monolayer GaTe on TiC(100) was studied in r2SCAN+rVV10 with HSE06 band edges (remark: this method failed a lab check: a barrier's change between two contacts, against spectra), where its electron Schottky barrier equals 0.926 eV and its hole Schottky barrier equals 1.20 eV.
Ca(OH)2 on WTeS was studied in r2SCAN+rVV10 with HSE06 band edges (remark: this method failed a lab check: barrier for holes), where its valence band step from Ca(OH)$_{2}$ to WTeS equals 0.112 eV.
the Hg$_{0.25}$Mg$_{0.75}$S$_{0.375}$Se$_{0.3125}$Te$_{0.3125}$/In$_{0.1875}$Al$_{0.8125}$As$_{0.375}$Sb$_{0.625}$ interface, coherently strained to (110)-oriented GaSb was studied in HSE06+SOC, where its valence band step from In$_{0.1875}$Al$_{0.8125}$As$_{0.375}$Sb$_{0.625}$ to Hg$_{0.25}$Mg$_{0.75}$S$_{0.375}$Se$_{0.3125}$Te$_{0.3125}$ equals -1.23 eV, its calculated bandgap of Hg$_{0.25}$Mg$_{0.75}$S$_{0.375}$Se$_{0.3125}$Te$_{0.3125}$ equals 1.86 eV and its calculated bandgap of In$_{0.1875}$Al$_{0.8125}$As$_{0.375}$Sb$_{0.625}$ equals 1.45 eV.
Within r2SCAN+rVV10, AlF$_{3}$ (10−10) with a Ga (010) overlayer (remark: this method failed a lab check: a work of adhesion's change between two substrates) is found to have a work of separation W$_{sep}$ of 0.190 J m⁻², a W$_{ad}$ (capped at 2γ_metal) of 0.192 J m⁻² and an equilibrium wetting angle θ$_{eq}$ of 149 degrees.